Task: estimate the DFT-HSE06 result for a F-on-Se substitution (FSe) in ordered Mg$_{0.5}$Zn$_{0.5}$Se (P$\bar{4}$m2, no. 115) (ordered phase of the alloy).
Answer: distance between F and its nearest neighbor Mg in the +1 charge state 1.90 Å, off-center displacement of F (charge state +1) 0.86 Å, distance between F and its nearest neighbor Mg in the -1 charge state 1.88 Å and off-center displacement of F (charge state -1) 1.38 Å

Q: What does DD-RSH-CAM give for interstitial F in MgZnO2 (Pmc21) (an ordered alloy) (remark: the guest may have taken a host atom's site)?
A: The distance between F and its nearest neighbor Mg in the +1 charge state is 2.02 Å.